Within PBEsol, NaBa2O6Br [Fm-3m] is found to have a VRH Poisson's ratio of 0.258, an isotropic aggregate VP of 5.249 km/s, a transverse sound velocity vt of the polycrystalline aggregate of 2.999 km/s and a Debye temperature ΘD from the average sound velocity of 416.2 K.